DFT results

Zr3TiCo4Si4 [I4mm]
functional: DFT (LDA)
remark: doubtful: it includes the strain energy of another functional's geometry
formation energy referenced to the P4/nmm phases of ZrCoSi and TiCoSi: 16.59 meV atom⁻¹